Simulation summary

r²SCAN+rVV10 gives the reaction Cl* + H* → HCl(g) (recombinative desorption) at neighbouring atoms of two dimers in one row (Si-Cl and Si-H) on otherwise bare Si(001)-2×1 with one Ga atom paired with the first atom in its dimer (2.36 nm² cell) a d(Cl–H) at the TS (bond formed) of 1.41 angstrom, a TS bond length of the Si–H bond that is cleaved of 2.05 angstrom, a TS bond length of the Si–Cl bond that is cleaved of 2.86 angstrom and a lower limit of the transition-state imaginary frequency of 182 1/cm.
r²SCAN+rVV10 predicts that the reaction Cl* + H* → HCl(g) (recombinative desorption) at neighbouring atoms of two dimers in one row (Ge-Cl and Ge-H) on otherwise clean Si(001)-(2×1) with all first-layer atoms being Ge (2.36 nm² cell) has a d(Cl–H) at the TS (bond formed) of 1.42 angstrom, a TS bond length of the Ge–H bond that is cleaved of 2.08 angstrom, a TS bond length of the Ge–Cl bond that is cleaved of 2.60 angstrom and a lower limit of the transition-state imaginary frequency of 54 1/cm.
r²SCAN+rVV10 gives the reaction GaCl3(g) + H* → GaCl2* + HCl(g) (exchange with a surface group; the molecule's Cl atom bonds to the surface group's H atom, and the rest of the molecule stays on the surface) at a surface Ga atom on H-covered GaN(0001) (H on three top atoms in four, 1.05 nm² cell) a d(Cl–H) at the TS (bond formed) of 1.66 angstrom, a TS bond length of the Ga–H bond that is cleaved of 1.99 angstrom, a TS bond length of the Ga–Cl bond that is cleaved of 2.48 angstrom and a lower limit of the transition-state imaginary frequency of 935 1/cm.
r²SCAN+rVV10 predicts that the reaction Cl* + H* → HCl(g) (recombinative desorption) at the two atoms of one dimer (Ge-Cl and Sn-H) on otherwise clean Ge(001)-2×1 (2.56 nm² cell) has a d(Cl–H) at the TS (bond formed) of 1.56 angstrom, a TS bond length of the Sn–H bond that is cleaved of 2.04 angstrom, a TS bond length of the Ge–Cl bond that is cleaved of 2.49 angstrom and a lower limit of the transition-state imaginary frequency of 656 1/cm.